Computed values

crystal  case  method  remark  reaction energy without zero-point or thermal corrections [eV]  Gibbs free energy change at 200 °C for gaseous reactants and products each at 1 bar [eV]  Gibbs free energy change at 300 °C for gaseous reactants and products each at 1 bar [eV]  Gibbs free energy change at 400 °C for gaseous reactants and products each at 1 bar [eV]
reaction Ru(cymene)(chd)(g) + 16 O2(g) → Ru(s) + 16 CO2(g) + 11 H2(g)  chd: 1,3-cyclohexadiene, cymene: p-cymene  rev-vdW-DF2  this method missed its lab check, putting depositions too far uphill  -61.76  -68.88  -70.03  -71.22
the reaction 15 Ni2Si(s) + Ni(Me-amd)2(g) → Ni31Si12(s) + Si3N4(s) + 7/2 C(s) + 9/2 CH4(g)  Me-amd: N,N'-dimethylacetamidinate  rev-vdW-DF2  this method missed its lab check, putting depositions too far uphill  -8.43  -10.27  -10.58  -10.87
the reaction Mo(CH2CHCHCH2)3(g) + 6 N2H4(g) → Mo(s) + 12 HCN(g) + 15 H2(g)  -  optB88-vdW//rev-vdW-DF2  this method missed its lab check, putting depositions too far uphill  12.08  -5.35  -8.15  -11.00
reaction Cu(hfac)(vtms)(g) + 3 Al(C2H5)3(g) → CuAl2(s) + Al(C2H5)2(hfac)(g) + vtms(g) + 7 C2H4(g) + 7/2 H2(g)  hfac: hexafluoroacetylacetonate, vtms: vinyltrimethylsilane, SiC5H12  rev-vdW-DF2  this method missed its lab check, putting depositions too far uphill  3.70  -2.48  -3.57  -4.64
reaction Ir(MeCp)(chd)(g) + 3/16 chd(g) → Ir(s) + cyclo[C(CH2)CHCHCHCH](g) + C6H6(g) + 9/8 CH4(g)  chd: 1,3-cyclohexadiene  rev-vdW-DF2  this method missed its lab check, putting depositions too far uphill  -0.60  -2.19  -2.49  -2.79
reaction CoH(PF3)4(g) + SiH3CH3(g) → CoSi(s) + 4 PF3(g) + 3/2 H2(g) + CH4(g)  -  rev-vdW-DF2  this method missed its lab check, putting depositions too far uphill  0.45  -2.87  -3.50  -4.13
the reaction Nb(CH3O)5(g) + 2 SiH2Cl2(g) → NbSi2(s) + 5 HCHO(g) + 5/2 H2(g) + 4 HCl(g)  -  RPBE//rev-vdW-DF2  this method missed its lab check, putting depositions too far uphill  9.33  2.99  1.89  0.80
reaction 2 TiSi(s) + Si2H6(g) → 2 TiSi2(s) + 3 H2(g)  -  optB88-vdW//rev-vdW-DF2  not checked against measurements  -0.34  -1.36  -1.55  -1.75
reaction WBr5(g) + 9/2 SiH4(g) → WSi2(s) + 5/2 SiBr2(g) + 9 H2(g)  -  optB88-vdW//rev-vdW-DF2  this method missed its lab check, putting depositions too far uphill  -0.30  -4.03  -4.73  -5.45
the reaction Co(CH2CHCH2)(CO)3(g) + AlH(CH3)2(g) → CoAl(s) + 5/2 C2H2(g) + 3 CO(g) + 7/2 H2(g)  -  RPBE//rev-vdW-DF2  this method missed its lab check, putting depositions too far uphill  6.94  1.86  0.98  0.09
reaction 1/2 [RhCl(PF3)2]2(g) + 3/2 [Al(CH3)2Cl]2(g) + 2 H2(g) → RhAl(s) + 2 Al(CH3)Cl2(g) + 2 PF3(g) + 4 CH4(g)  -  rev-vdW-DF2  this method missed its lab check, putting depositions too far uphill  -2.66  -5.32  -5.89  -6.43
reaction CoCp(CO)2(g) + 4 SiH2I2(g) → CoSi2(s) + CpH(g) + 2 SiI4(g) + 2 CO(g) + 7/2 H2(g)  -  r²SCAN+rVV10//rev-vdW-DF2  this method missed its lab check, putting depositions too far uphill  0.16  -1.68  -2.03  -2.37
reaction Ni(PF3)4(g) + Al(CH3)3(g) → NiAl(s) + 4 PF3(g) + 3/2 C2H6(g)  -  r²SCAN+rVV10//rev-vdW-DF2  this method missed its lab check, putting depositions too far uphill  0.33  -2.01  -2.46  -2.90
reaction Ti(C6H6)2(g) + 6 AlH(CH3)2(g) → TiAl(s) + 5 Al(CH3)3(g) + 3/2 C6H6(g)  -  r²SCAN+rVV10//rev-vdW-DF2  this method missed its lab check, putting depositions too far uphill  -5.17  -4.22  -4.14  -4.06
reaction MoOCl4(g) + 6 SiHCl3(g) + H2(g) → MoSi2(s) + 4 SiCl4(g) + 6 HCl(g) + H2O(g)  -  optB88-vdW//rev-vdW-DF2  this method missed its lab check, putting depositions too far uphill  1.72  0.30  -0.01  -0.31
reaction 20/3 Al3Sc(s) + Sc(acac)3(g) → 5 Al4C3(s) + 2 Sc2O3(s) + 11/3 ScH2(s) + 41/6 H2(g)  acac: acetylacetonate  rev-vdW-DF2  this method missed its lab check, putting depositions too far uphill  -19.54  -23.54  -23.83  -24.15
net reaction RhH(PF$_{3}$)$_{4}$(g) + 2O$_{2}$(g) = Rh(s) + 4POF$_{3}$(g) + (1/2)H$_{2}$(g)  -  optB88-vdW//rev-vdW-DF2  this method missed its lab check, putting depositions too far uphill  -9.21  -9.97  -10.12  -10.26
reaction Ru(Me-amd)2(CO)2(g) + 6 Al(C2H5)3(g) → RuAl6(s) + 2 CH3CHNCH3(g) + 13 C2H4(g) + 6 C2H6(g) + 2 CO(g) + 2 NH3(g)  Me-amd: N,N'-dimethylacetamidinate  r²SCAN+rVV10//rev-vdW-DF2  this method missed its lab check, putting depositions too far uphill  6.20  -5.99  -8.34  -10.62
the reaction Ti(N(CH3)2)3Cp(g) + 13/2 [AlH(CH3)2]2(g) → Al3Ti(s) + Al(CH3)2Cp(g) + 9 Al(CH3)3(g) + 3 HCN(g) + 19/2 H2(g)  -  r²SCAN+rVV10//rev-vdW-DF2  this method missed its lab check, putting depositions too far uphill  11.72  -0.28  -2.46  -4.64
reaction 3 Ir(Me-amd)(CO)2(g) + 5 SiH3N(CH3)2(g) → Ir3Si5(s) + 3 CH3CHNCH3(g) + 5 CH3NCH2(g) + 3 HCN(g) + 6 CO(g) + 23/2 H2(g)  Me-amd: N,N'-dimethylacetamidinate  RPBE//rev-vdW-DF2  this method missed its lab check, putting depositions too far uphill  9.38  -5.53  -8.15  -10.80
reaction 2 TaI5(g) + 11 Al(CH3)3(g) → Ta2Al(s) + 10 Al(CH3)2I(g) + 13 CH3(g)  -  optB88-vdW//rev-vdW-DF2  this method missed its lab check, putting depositions too far uphill  18.70  10.70  9.26  7.83
reaction Pt(CH3)3Cp(g) + SiH2I2(g) → PtSi(s) + CpH(g) + 3/2 C2H4(g) + H2(g) + 2 HI(g)  -  rev-vdW-DF2  this method missed its lab check, putting depositions too far uphill  0.02  -2.40  -2.83  -3.26
reaction Ni(CH2CHCH2)Cp(g) + SiH3CH3(g) → NiSi(s) + 9/5 CpH(g) + 13/5 H2(g)  -  optB88-vdW//rev-vdW-DF2  this method missed its lab check, putting depositions too far uphill  -0.32  -1.85  -2.11  -2.38
the reaction NiCp(NO)(g) + 2 SiH4(g) → NiSi2(s) + CpH(g) + 7/2 H2(g) + NO(g)  -  rev-vdW-DF2  this method missed its lab check, putting depositions too far uphill  -0.41  -1.89  -2.18  -2.48
reaction TaBr5(g) + 13/4 SiHCl3(g) + 13/4 H2(g) → TaSi2(s) + 5/4 SiBr4(g) + 39/4 HCl(g)  -  rev-vdW-DF2  this method missed its lab check, putting depositions too far uphill  6.25  3.98  3.52  3.07
reaction Rh(EtCp)(cod)(g) → Rh(s) + 39/4 C(s) + 21/4 CH4(g)  cod: 1,5-cyclooctadiene  optB88-vdW//rev-vdW-DF2  this method missed its lab check, putting depositions too far uphill  -5.59  -8.63  -9.19  -9.73
reaction Ti(CH3)2Cp2(g) + 2 SiH4(g) → TiSi2(s) + 6 C2H4(g)  -  RPBE//rev-vdW-DF2  this method missed its lab check, putting depositions too far uphill  -0.34  -2.39  -2.89  -3.38
reaction 2 Ru(acac)3(g) + 21/2 [AlH(CH3)2]2(g) → Ru2Al3(s) + 4 AlH2(acac)(g) + 14 Al(CH3)3(g) + 2 Hacac(g) + 11/2 H2(g)  Hacac: acetylacetone (enol), acac: acetylacetonate  RPBE//rev-vdW-DF2  this method missed its lab check, putting depositions too far uphill  -4.73  -15.19  -17.18  -19.18